Simulation summary

According to optB88-vdW//rev-vdW-DF2, the reaction CNC(CH3)NC* → CH3CNC* + CN* on Rh(111) (remark: not checked against measurements) has a reaction energy E_rxn, non-interacting separate adsorbates of 1.30 eV.
At the DD-PBE0 on HSE06 geometries level, a defect pair of Al at a substitutional site and Al at a substitutional site in silicon (charge -1, spin 1/2, about D3d symmetry, nucleus: Si with 4 Si at 2.35 to 2.36 Å, 3.74 Å from the atom with the most spin, mean of 6 alike) (remark: the isotropic part lacks core polarization) shows a ²⁹Si Fermi contact term of -15.3 MHz and a b(²⁹Si) (A∥ = a + 2b) of -3.55 MHz.
According to r2SCAN+rVV10, P21/c Hf0.5Zr0.5O2 with 6.25% of the cations replaced by Ce (in-plane lattice fixed to the polar phase's (111) plane at +1% biaxial strain, most stable orientation of this phase, one Hf15Zr15Ce2O64 special quasirandom structure) has a theoretical density of 8.262 g/cm3 and an effective frequency of the polar lattice vibrations of 332 1/cm.
At the GGA-PBEsol level, wurtzite AlN with La on 33.3% of the cation sites ((0001) film at -3% biaxial strain, one quasi-random Al32La16N48 cell) (remark: not checked against measurements) shows a longitudinal wave velocity along the c axis at constant electric displacement of 6.90 km s⁻¹.
According to optB88-vdW//rev-vdW-DF2, the Mo(PF3)6/Mo(110) adsorption system (remark: the same calculation in rev-vdW-DF2 missed its lab check on binding energies) has a ΔG of adsorption at 200 °C and a pressure of 10 Pa, harmonic adsorbate model of 0.80 eV, a ΔG of adsorption at 300 °C and a pressure of 10 Pa, harmonic adsorbate model of 1.09 eV and a ΔG of adsorption at 400 °C and a pressure of 10 Pa, harmonic adsorbate model of 1.38 eV.
At the r²SCAN level, interstitial Cl in AlMo3 (Pm-3n) (most stable position, Cl coordination: 3 Mo + 2 Al, Cl source: Cl2(g)) (remark: not checked against measurements) shows a heat of solution without zero-point correction of 6.41 eV and a solution energy E_sol including zero-point energy of 6.46 eV.
According to HSE06 on r2SCAN+rVV10 geometries, N impurity replacing O at the 180° DW on (010) in the polar o-phase (Pca2_1) of HfO2 (DW type: tetragonal pattern conserved with no polar-layer offset, charge: -1, defect position in nonpolar parent cell: (0.25, 0.75, 0.25), site: 3-fold O, DW area per defect: 53 Å²) (remark: not checked against measurements; the wall is held partway through a step, so it depends on the defects' spacing; uncorrected for its images' field, which can attract the wall) has a domain-wall binding energy of the defect (positive = bound) of 0.171 eV.
At the HSE06-D3//r2SCAN+rVV10 level, ZnMe2 adsorbed on amorphous InGaZnO4 with 6.9 OH per nm² (coverage 0.86 per nm², intact) (remark: not checked against measurements; one small patch, and a learned potential made the glass; the surface is metastable, as it has a lower form) shows an E_ad (negative values indicate attraction to the surface) of -0.98 eV.
According to transition-state theory with Eckart tunneling on ωB97M-V//ωB97X-D3(BJ), the reaction of MoOCl4 with HCOOH to form MoO(HCOO)Cl3 and HCl in the gas phase (remark: this method missed its lab check on rates; overstated, as the saddle lies below the reactants) has a log₁₀ reaction probability per collision (100 °C, high-pressure limit) of -3.3, a log₁₀ reaction probability per collision (200 °C, high-pressure limit) of -3.6, a log₁₀ reaction probability per collision (300 °C, high-pressure limit) of -3.7 and a log₁₀ reaction probability per collision (400 °C, high-pressure limit) of -3.7.
At the r²SCAN level, Ti at the Σ13 (431)[-111] symmetric tilt grain boundary in fcc Cu (substituting on the most open Cu site, one solute atom per 0.98 nm²) (remark: this method missed its lab check) shows an energy change on moving the solute from a substitutional site in bulk Cu to the segregation site of -0.64 eV.
According to HSE06-D3(BJ)//r2SCAN+rVV10 with a CCSD(T) cluster correction, the etch step (*O)3Ti(OH) + HF(g) → (*O)3TiF + H2O(g) (HF replacing OH; Ti in place of the reacting Si atom) on α-cristobalite SiO2(101) with 4.9 single silanols per nm² (1.63 nm² cell) (remark: r2SCAN+rVV10 missed its lab check on barriers; a higher saddle may lie on the way; the saddle covers only a later part of the step) has a kinetic barrier from the starting point of the reaction pathway of 0.13 eV, a relative TS energy (separated reactants = 0) of -0.86 eV and an effective activation energy E_a,eff (largest rise from any state to any subsequent state, desorption included) of 0.69 eV.
According to a collision-limit estimate on CCSD(T)//PBE0-D3(BJ) with Lindemann falloff, the gas-phase reaction MoOF → MoF + O (remark: not checked against measurements) has a log10 of an upper bound on the rate constant in s⁻¹ at 300 °C, in 100 Pa of N2 of -47.9.
According to ωB97X-D3(BJ), gaseous GeH2(NHMe2)⁺ (doublet, cation of: (dimethylamine)dihydridogermanium) has a Ge–H distance (center to ligand) of 1.537 Å, a Ge–N distance of 1.993 Å, an angle subtended at Ge by two H atoms of 117 degrees, a θ_min(H–Ge–N) of 101 degrees and a widest angle at germanium between Ge–H and Ge–N bonds of 102 degrees.
According to RPBE on rescaled r2SCAN geometries, a freestanding (11-20) thin film (t = 1.35 nm) of ruthenium (P63/mmc) (10 atomic layers thick, [1-100] transport direction, T = 300 K) (remark: not checked against measurements; functionals differ widely on its moments) has a ballistic electrical conductance per unit transverse length of 13.6 G₀/nm, a ballistic electrical conductance divided by cross-section area of 0.772 ×10¹⁵ S/m², a ballistic conductance per unit area relative to bulk of 0.558, a CRTA conductivity divided by the bulk value at identical τ of 0.251 and a G↑/(G↑ + G↓) in the ballistic limit (↑ = majority spin) of 50 %.
At the a collision-limit estimate on ωB97M-V//PBE0-D3(BJ) level, the gas-phase reaction SnMeF3 → SnMeF2 + F (remark: not checked against measurements) shows a log10 of an upper bound on the high-pressure rate constant in s⁻¹ at 200 °C of -34.8, a log10 of an upper bound on the high-pressure rate constant in s⁻¹ at 300 °C of -25.6 and a log10 of an upper bound on the high-pressure rate constant in s⁻¹ at 400 °C of -19.2.
At the harmonic transition-state theory on rev-vdW-DF2 level, *CH3CCHC(CH3)O → *CH3CCHCCH3 + *O on the Al/Rh-terminated RhAl(110) facet (remark: this method missed its lab check on barriers) shows a log10 of the forward rate constant in s⁻¹ at 200 °C of 7.5, a log10 of the forward rate constant in s⁻¹ at 300 °C of 8.4, a log10 of the forward rate constant in s⁻¹ at 400 °C of 9.0 and a log10 of the site-normalized backward rate constant in s⁻¹ at unit coverages, 300 °C of 4.6.